α-Al2O3 in R-3c, C on Al's site next to N on O's site, charge 0, C1 symmetry, local vibrational mode: the 2nd highest of 3
functional: PBEsol at r2SCAN's lattice
remark: its lab check passed, but had no case like this
harmonic vibrational frequency: 1137 1/cm

4H-SiC, Mg_Si-C_i, 4H polytype, charge 0, C1 symmetry, local vibrational mode: the highest of 2, mainly a stretch of C-C
functional: r2SCAN
remark: the structure may be metastable in r2SCAN
harmonic vibrational frequency: 1959 1/cm
harmonic vibrational wavenumber after ¹²C → ¹³C isotopic substitution of the defect's C: 1925 1/cm
harmonic wavenumber for ¹²C → ¹³C substitution at a site 1.24 Å from the C atom of the defect: 1917 1/cm

bare Si(100), with buckled dimers (p(2×2)), band of the rock of CH3 bonded to Si (mixed with the antisymmetric Si-C stretch of CH3 bonded to Si; the 3rd highest in wavenumber of 3 such; 3 modes per cell) at the reacting site after the step SiMe3Cl → SiMe3* + Cl*, 1.2 nm² cell
functional: r2SCAN+rVV10
remark: the product may have lower forms
intensity-weighted mean harmonic frequency: 695 1/cm
harmonic frequency with H replaced by D: 545 1/cm

AlN(0001) with Al on-top site coverages θ(NH2) = 0.75 and θ(NH3) = 0.25, band of the torsion of NH2 bonded to Al (mixed with the wag of NH2 bonded to Al; the higher in wavenumber of 2 such; one mode per cell), 1.0 nm² cell
functional: rev-vdW-DF2
remark: the slab has an unscreened polarization field
harmonic frequency: 610 1/cm

HfO2 in Pca21, vacancy of Hf next to interstitial H, charge -3, C1 symmetry, local vibrational mode: the highest of 2, mainly a stretch of O-H
functional: r2SCAN
harmonic vibrational frequency: 3704 1/cm
wavenumber ν̃ in the harmonic approximation for ²H on the defect's H site: 2697 1/cm
harmonic vibrational frequency with ¹⁸O substituted for ¹⁶O at an O site 0.97 Å from the defect H atom: 3692 1/cm

beta-Si3N4, Mg_Si-Ti_Si, charge -2, C1 symmetry, local vibrational mode: the highest of 4, mostly of atoms other than the defect's Mg
functional: RPBE at r2SCAN's lattice
harmonic vibrational frequency: 1195 1/cm

bare Ru(0001), band of the Ru-C stretch of CH2 bonded to C and three Ru (mixed with the skeletal bend at Ru bonded to C and 9 Ru; one mode per cell) at the reacting site before the step Et* + H* → C2H6 (earlier: C2H6 dissociates at a bond to H), 1.0 nm² cell
functional: r2SCAN+rVV10
remark: such values missed their lab check in r2SCAN+rVV10
harmonic frequency: 374 1/cm
harmonic frequency with H replaced by D: 351 1/cm

α-cristobalite SiO2(101) with a single-silanol density of 4.9 nm⁻², band of the C-C stretch of CH2 bonded to C and Si (mixed with the rock of CH3 bonded to C; C-C stretch of CH3 bonded to C; the lower in wavenumber of 2 such; one mode per cell) at the reacting site after the step O-H* + Si(nPr)(OMe)3 → O-Si(nPr)(OMe)2* + MeOH, 1.6 nm² cell
functional: rev-vdW-DF2
remark: such values missed their lab check in r2SCAN+rVV10; the product may have lower forms
harmonic frequency: 870 1/cm

clean Si0.25Ge0.75(001)-2×1, band of the Si-Ge stretch of GeH3 bonded to Si (mixed with the motion of the slab's own bonds; one mode per cell) at the reacting site after the step GeH4(g) → GeH3* + H* (at the two atoms of one dimer (bare Si and bare Si)), 2.5 nm² cell
functional: rev-vdW-DF2
remark: the product may have lower forms
harmonic frequency: 402 1/cm

gaseous Ta(O)H2⁺, singlet, cation of: dihydridooxotantalum
functional: ωB97X-D3(BJ)
harmonic wave number ν̃ of vibration 1 of 6 in order of increasing energy: 518 1/cm
harmonic wave number ν̃ of vibration 2 of 6 in order of increasing energy: 664 1/cm
harmonic wave number ν̃ of vibration 3 of 6 in order of increasing energy: 687 1/cm
harmonic wave number ν̃ of vibration 4 of 6 in order of increasing energy: 1133 1/cm
harmonic wave number ν̃ of vibration 5 of 6 in order of increasing energy: 2027 1/cm
harmonic wave number ν̃ of vibration 6 of 6 in order of increasing energy: 2045 1/cm

gaseous TaOBr⁻, doublet, anion of: bromooxotantalum
functional: ωB97X-D3(BJ)
harmonic wave number ν̃ of vibration 1 of 3 in order of increasing energy: 90 1/cm
harmonic wave number ν̃ of vibration 2 of 3 in order of increasing energy: 213 1/cm
harmonic wave number ν̃ of vibration 3 of 3 in order of increasing energy: 970 1/cm

gaseous PtCl(CO)⁺, singlet, cation of: carbonylchloroplatinum
functional: ωB97X-D3(BJ)
harmonic wave number ν̃ of vibration 1 of 6 in order of increasing energy: 98 1/cm
harmonic wave number ν̃ of vibration 2 of 6 in order of increasing energy: 407 1/cm
harmonic wave number ν̃ of vibration 3 of 6 in order of increasing energy: 416 1/cm
harmonic wave number ν̃ of vibration 4 of 6 in order of increasing energy: 458 1/cm
harmonic wave number ν̃ of vibration 5 of 6 in order of increasing energy: 500 1/cm
harmonic wave number ν̃ of vibration 6 of 6 in order of increasing energy: 2322 1/cm

Ge(100)-(2×1) with 0.5 ML OH and 0.5 ML H (one of each on every dimer, OH all on one side of the row), band of the torsion of OH bonded to Ge (the higher in wavenumber of 2 such; one mode per cell) at the reacting site after the step O-H* + SiMe3(NMe2) → O-SiMe3* + HNMe2, 1.3 nm² cell
functional: PBEsol
remark: the product may have lower forms
harmonic frequency: 532 1/cm

gaseous ReCl2⁻, quintet, anion of: rhenium dichloride
functional: ωB97X-D3(BJ)
harmonic wave number ν̃ of vibration 1 of 4 in order of increasing energy: 84 1/cm
harmonic wave number ν̃ of vibration 2 of 4 in order of increasing energy: 86 1/cm
harmonic wave number ν̃ of vibration 3 of 4 in order of increasing energy: 330 1/cm
harmonic wave number ν̃ of vibration 4 of 4 in order of increasing energy: 334 1/cm

rock salt MgO, B_Mg-Na_Mg, charge 0, Cs symmetry, local vibrational mode: the highest of 4
functional: PBEsol at r2SCAN's lattice
remark: its lab check passed, but had no case like this
harmonic vibrational frequency: 1175 1/cm

diamond(111), with one H on each top C atom, band of the bend of CH bonded to three C (mixed with the motion of the slab's own bonds; 32 modes per cell), 0.9 nm² cell
functional: PBEsol
intensity-weighted mean harmonic frequency: 1180 1/cm

bare cobalt (0001) substrate, band of the antisymmetric C-H stretch of CH3 bonded to C (2 modes per cell) at the reacting site after the step EtSH → SEt* + H* (EtSH dissociates at a bond to H), 0.8 nm² cell
functional: r2SCAN+rVV10
remark: such values missed their lab check in r2SCAN+rVV10; the product may have lower forms
intensity-weighted mean harmonic frequency: 3077 1/cm
anharmonic wavenumber ν̃_anh (Morse approximation): 2943 1/cm
harmonic frequency with H replaced by D: 2279 1/cm

amorphous Si2N2O at surface coverages of 1.7 nm⁻² for NH2, 3.4 nm⁻² for OH and 3.4 nm⁻² for NH, band of the N-H stretch of hydrogen-bonded NH bonded to two Si (mixed with the O-H stretch of hydrogen-bonded OH bonded to Si; the higher in wavenumber of 2 such; one mode per cell), 1.2 nm² cell
functional: PBEsol
remark: such values missed their lab check in r2SCAN+rVV10; one small patch, and a learned potential made the glass
harmonic frequency: 3460 1/cm